Computed values

## RbGaP2 (P21)
DFT-r2SCAN results
bulk modulus K: 35 GPa